Computed values

formula, space group, system, method, remark, hole mass (harmonic mean over directions) [m_e]
Cs2TeSeS4, P1, -, HSE06, doubtful, 0.838
Mg2PbSe2SnTe2, "P3m1, no. 156", periodic 1/1 multilayer, GLLB-SC, -, 0.591